{"formula": "Li2CuW2O8", "sg": "P-1", "xc": "DFT (r2SCAN)", "energy separation to the next valence band of the same spin [eV]": 0.11}
{"formula": "Rb2NaCoF6", "sg": "Immm", "xc": "r2SCAN+U", "energy separation to the next valence band of the same spin [eV]": 0.02}